DFT results

Cd4SeS3 (P-43m) by PET-OMat-S (machine-learned potential) => volume 27.1 Å³/atom
BiTaO2Se2 (P3m1) by PBE+D3(BJ) => density of states within about 0.2 eV of the Fermi level 0.754 states/eV per atom